Formula, Space group, System, Functional, Result
stishovite (silicon dioxide), -, +1.2% axial strain in the [110] direction, BKS (force field), energy relative to the unstrained structure 2.071 meV per atom; uniaxial stress σ (positive in tension) 7.140 GPa
Zr2LaNaO6, Imm2, -, r2SCAN meta-GGA, lowest zone-center optical phonon frequency (negative if imaginary) 18.08 cm⁻¹
WMo3N4, P-3m1, -, PET-MAD-S 1.6 (machine-learned potential), VRH shear modulus G 157.6 GPa; VRH Young's modulus 398.3 GPa; elastic stiffness coefficient c11 460.6 GPa; elastic stiffness coefficient c12 191.0 GPa; elastic stiffness coefficient c13 162.3 GPa; elastic stiffness coefficient c33 581.8 GPa
AlZr2Ti, R-3m, +0.8% axial strain in the [11-20] direction, GGA-PBE, magnetization M 0.00 μ_B/atom